DFT results

| formula | symmetry | functional | result |
|---|---|---|---|
| NaLu6Sn2N9 | P-31m, #162 | r2SCAN+rVV10 | crystal density 10.36 g/cm3; ΔE vs. competing phases 70 meV atom⁻¹; cohesive energy per atom 5.79 eV atom⁻¹ |
| NF3 (20-25) | R3c, #161 | r2SCAN+rVV10 | surface energy per unit area 0.07 J/m^2 |